Computed values

Compound & System & Theory & Remark & Substrate work function before coating [eV] \\
\hline
bare Cu(100) & ordered monolayer of the thiol C12H10S (R-SH → RS* + ½ H2, R = biphenyl-4-yl), 4.51 molecules per nm², 2 per cell & rev-vdW-DF2 & not checked against measurements & 4.81 \\